MoSTe, freestanding sheet by LDA (VWN) -> hole eff. mass (directional harmonic avg.) 6.528 m_e
L12 Ag3Mg, (111) slab, 9.4 Å thick by LDA -> E_vac − EF 4.7 eV
Nb2CSb MAX phase (P63/mmc), (11-20) surface, 5.0 Å film by r2SCAN+SOC -> E_vac − EF 4.1 eV
rhombohedral ordered CoGe0.25Si0.75 (R3, no. 146), neutral Si vacancy, 32-atom supercell, referenced to the pure elements by PBEsol (remark: doubtful) -> formation enthalpy 2.9 eV